Formula	Symmetry	Case	Method	Remark	Result	experiment
Sn	Pm-3m	-	PBE	doubtful	density of states within about 0.4 eV of the Fermi level 0.577 states/eV per atom	-
cubic strontium tin oxide	Pm-3m	fixed BaSnO3 cell	PBE	-	Poisson's ratio (Hill average) 0.225; longitudinal speed of sound in a polycrystal 6.104 km/s; transverse speed of sound in a polycrystal 3.636 km/s; elastic Debye temperature 490.2 K	-
MgVPCl	P4/mmm	on the lattice of MgVPBr	PBE	-	net moment 0.00 μB per atom	-
alpha-trisilicon tetranitride	-	(0001) biaxial strain, ε = -0.75%	GFN1-xTB (tight binding)	doubtful	hole mass (harmonic mean over directions) 2.518 m_e	-
tetragonal ZnGa	P4/mmm	fixed AgZn cell	LDA	-	lowest optical phonon at the zone centre (negative if imaginary) 144.0 cm⁻¹	-
perovskite strontium cobaltate	-	-	LDA+U	-	density of states within about 0.2 eV of the Fermi level 0.554 states/eV per atom; spin polarisation near the Fermi level -61.88 %; largest spin moment on one atom 2.345 μB	ordered moment 2.1 μB (cubic perovskite, polycrystal, for Co, electrochemical synthesis)
monoclinic Nb6C5	C2/m	+3% biaxial strain in the (010) plane	PBEsol	-	longest distance from Nb to its first shell of neighbours 2.334 Å; strain normal to the (010) plane -1.703 %	-
orthorhombic ZrCu	Cmcm	(100) biaxial strain, ε = -3%	r2SCAN	-	volume 17.1 Å³ per atom	-
hexagonal Sr2Na2CS	P-6	-	SevenNet-l3i5+D3(BJ) (machine-learned potential)	-	volume 21.1 Å³ per atom	-
tetragonal Al2NiCo	P4/mmm	-	SevenNet-0 (machine-learned potential)	-	volume 11.8 Å³ per atom	-
SiGe	Imm2	-	GW (G0W0@PBE)	-	calculated band gap 0.96 eV	Si0.5Ge0.5 (alloy, amorphous): optical gap 1.43 eV (film, hydrogenated a-Si,Ge:H, about 50 at.% Ge, magnetron sputtered, Tauc plot)
BaCaLuAsO6	P42/mmc	-	PBE	-	mean electron mass 0.38 electron masses	-
antiperovskite SnCa3O	Pm-3m	shear strain of +4.5% between the [001] and [110] directions	r2SCAN	-	energy relative to the unstrained cell 7.878 meV/atom; shear stress 2.496 GPa	-
hexagonal Ga2Y	P6/mmm	fixed LaGa2 cell	PBEsol	-	calculated band gap 0.00 eV	unstrained Ga2Y (C32, P6/mmm): band gap 0 eV (a metal, no gap)
monoclinic Ni2Pt2GeSi3	Pm	(010) biaxial strain, ε = +1%	LDA	-	density of states within about 0.2 eV of the Fermi level 0.355 states/eV per atom	-
Ca5Mn17Sn8	Amm2	-	PBE	-	energy of formation 0.06 eV per atom	-